Calculated properties

r2SCAN+rVV10 run on K2CuO2 in Immm finished: volumetric mass density = 3.86 g cm⁻³, cohesive energy Ec = 3.53 eV per atom
r2SCAN run on NaAlSnO₄ in P6̄, #174 finished: volumetric mass density = 5.23 g cm⁻³, decomposition energy (negative if stable) = 61 meV atom⁻¹, cohesive energy Ec = 5.10 eV per atom
HSEsol run on Li₂CaAs₂ in I4/mmm, #139 finished: volumetric mass density = 3.64 g cm⁻³, decomposition energy (negative if stable) = 30 meV atom⁻¹
r2SCAN run on HoNiGe₃ in Cmmm, #65 finished: volumetric mass density = 8.32 g cm⁻³, decomposition energy (negative if stable) = -13 meV atom⁻¹, Fermi-level density of states = 0.24 per eV per atom
r2SCAN run on BaY₂H₇ in I4/mmm, #139 finished: volumetric mass density = 4.24 g cm⁻³, decomposition energy (negative if stable) = 35 meV atom⁻¹, cohesive energy Ec = 3.34 eV per atom, Fermi-level density of states = 0.15 per eV per atom
PBE run on Ta4WB4 in Immm finished: volumetric mass density = 14.73 g cm⁻³, decomposition energy (negative if stable) = 19 meV atom⁻¹, cohesive energy Ec = 8.05 eV per atom, Fermi-level density of states = 0.24 per eV per atom
r2SCAN run on CsKTl2S4 in I422 finished: volumetric mass density = 5.02 g cm⁻³, decomposition energy (negative if stable) = 40 meV atom⁻¹, cohesive energy Ec = 2.96 eV per atom
PBE run on MgCrO₄ in F4̄3m, #216 finished: volumetric mass density = 1.62 g cm⁻³, decomposition energy (negative if stable) = 32 meV atom⁻¹, cohesive energy Ec = 5.15 eV per atom
r2SCAN run on K₂CoMnS₄ in Fddd, #70 finished: volumetric mass density = 2.72 g cm⁻³, decomposition energy (negative if stable) = 13 meV atom⁻¹, cohesive energy Ec = 3.69 eV per atom
r2SCAN run on PuPtPb in F-43m finished: volumetric mass density = 13.77 g cm⁻³, decomposition energy (negative if stable) = 15 meV atom⁻¹, cohesive energy Ec = 4.64 eV per atom, Fermi-level density of states = 1.06 per eV per atom
PBE run on HfRe2 in P63/mmc finished: volumetric mass density = 17.58 g cm⁻³, decomposition energy (negative if stable) = -115 meV atom⁻¹, cohesive energy Ec = 7.75 eV per atom, Fermi-level density of states = 0.76 per eV per atom
r2SCAN+rVV10 run on (H₃O)₂LiAl₃F₁₂ in R3̄m, #166 finished: volumetric mass density = 2.51 g cm⁻³, decomposition energy (negative if stable) = 4 meV atom⁻¹, cohesive energy Ec = 4.59 eV per atom
r2SCAN+rVV10 run on GeTe2 in I-42d finished: volumetric mass density = 5.36 g cm⁻³, decomposition energy (negative if stable) = 25 meV atom⁻¹, cohesive energy Ec = 3.04 eV per atom
r2SCAN run on GdNi₂RhB in P4/mmm, #123 finished: volumetric mass density = 9.53 g cm⁻³, decomposition energy (negative if stable) = 96 meV atom⁻¹, cohesive energy Ec = 5.47 eV per atom, Fermi-level density of states = 0.69 per eV per atom
r2SCAN run on Tl₂CdSnS₄ in P4/nbm, #125 finished: volumetric mass density = 6.08 g cm⁻³, decomposition energy (negative if stable) = 16 meV atom⁻¹, cohesive energy Ec = 3.10 eV per atom
r2SCAN+rVV10 run on Bi₂TeI in R3̄m, #166 finished: volumetric mass density = 7.32 g cm⁻³, decomposition energy (negative if stable) = 20 meV atom⁻¹, cohesive energy Ec = 2.55 eV per atom